DFT results

## Mg2PdZn2 (C2/c)
r2SCAN meta-GGA results
permittivity at 633 nm (ε1): -15
permittivity at 633 nm (ε2): 12

## CaScMg2 (P4/mmm)
r2SCAN meta-GGA results
width of hyperbolic range: 0.00 eV
mean interband ε2 from 800 to 2500 nm: 27

## AgI (P63mc)
r²SCAN+rVV10 results
electron effective mass: 0.26 electron masses
observed: AgI (phase not stated): electron mass = 0.53 m_e (weighted average over directions)

## Ti6Nb2Bi (P21/m)
r2SCAN meta-GGA results
magnetic moment: 0.0 μB per atom

## BiO2 (I4/m)
r2SCAN meta-GGA results
reflectance (450 nm): 13 %
reflectance (550 nm): 14 %
reflectance (633 nm): 11 %
reflectance (650 nm): 10 %

## C4H9CdCl3N2O (P21/c)
r²SCAN+rVV10 results
electron mass (at 5° from c): 0.64 m_e
electron mass (along b): 0.90 m_e
electron mass (at 5° from the normal to the bc plane): 1.6 m_e

## Li2AgVSe4 (I-4)
r2SCAN meta-GGA results
energy above hull: 43 meV/atom
cohesive energy: 3.45 eV/atom
density: 4.16 g/cm³

## Tl4SnS4 (P21/c)
r²SCAN+rVV10 results
elastic constant (C44): 10.9 GPa
elastic constant (C55): 11.5 GPa
elastic constant (C66): 10.8 GPa
elastic constant (C15): 2.9 GPa
elastic constant (C25): 1.5 GPa
elastic constant (C35): 4.0 GPa

## Ag2MgO4 (I41/a)
r²SCAN shifted to the HSE06 gap results
refractive index at 589 nm (across c): 3.04
refractive index at 589 nm (along c): 3.42

## C13H8N2O5 (Fdd2)
r²SCAN+rVV10 results
electrons per atom (filled shells, N 2p): 1.9
band centre from the valence band top (filled shells, N 2p): -7.47 eV

## Hf3TiSb2P2 (P3m1)
r2SCAN meta-GGA results
calculated band gap with spin-orbit coupling: 0.00 eV

## PbBrCl5 (C2/c)
r²SCAN+rVV10 results
field gradient Vzz (Pb): 1.33 ×10²¹ V/m²
field gradient's asymmetry (Pb): 0.93
field gradient Vzz (Br): 126 ×10²¹ V/m²
field gradient's asymmetry (Br): 0.03
quadrupole coupling size (Br): 940 MHz
highest NQR line (Br): 470 MHz

## Y3Rh5Si2 (P4/mbm)
r2SCAN meta-GGA results
reflectance (450 nm): 38 %
reflectance (550 nm): 48 %
reflectance (633 nm): 54 %
reflectance (650 nm): 55 %

## Co2FeF6 (P42/mnm)
HSE06 hybrid DFT results
calculated band gap: 3.5 eV

## Ti2MnPt2CuAl2 (P-4m2)
r2SCAN meta-GGA results
nearest neighbours (Cu–Al): 2.64 Å
nearest neighbours (Pt–Al): 2.64 Å
nearest neighbours (Ti–Pt): 2.65 Å
nearest neighbours (Ti–Mn): 2.67 Å

## RhRuTaO6 (P42nm)
r2SCAN meta-GGA results
mean spins with what they induce (Ru): 1.82 μB